First-principles data

| Crystal | Symmetry | System | Functional | Remark | Result |
|---|---|---|---|---|---|
| 4H-carborundum | - | defect pair of a C-site vacancy and a vanadium-for-Si substitution, 4H polytype, charge +2, spin 1/2, on the hexagonal site of C and the quasi-cubic site of Si, about Cs symmetry, nucleus: C with 4 Si at 1.86 to 1.97 Å, 2.85 Å from the atom with the most spin | r²SCAN on HSE06 geometries | - | net spin on the atom (in its Voronoi cell) 0.026 electrons |
| monoclinic hafnium dioxide | P2_1/c | defect pair of a Li interstitial and an Y-for-Hf substitution, charge -1, spin 1/2, about C1 symmetry, nucleus: Hf with 7 O at 2.04 to 2.26 Å, 3.64 Å from the atom with the most spin | HSE | this charge is never the stable one | net spin on the atom (in its Voronoi cell) 0.007 electrons; net d spin on the atom (in its PAW sphere) 0.007 electrons |
| Si (elemental silicon) | - | defect pair of Pt on a lattice site and Ga on a lattice site, charge 0, spin 1/2, about Cs symmetry, nucleus: Si with 4 Si at 2.35 to 2.36 Å, 5.88 Å from the atom with the most spin, mean of 2 alike | r²SCAN on HSE06 geometries | - | net spin on the atom (in its Voronoi cell) 0.029 electrons |
| zinc-blende GaAs | F-43m | Na on Ga's site, charge -1, spin 1/2, about C3v symmetry, nucleus: Ga with 4 As at 2.44 to 2.45 Å, 5.84 Å from the atom with the most spin, mean of 3 alike | HSE | - | net spin on the atom (in its Voronoi cell) 0.013 electrons; net s spin on the atom (in its PAW sphere) 0.001 electrons; net p spin on the atom (in its PAW sphere) 0.010 electrons; net d spin on the atom (in its PAW sphere) 0.002 electrons |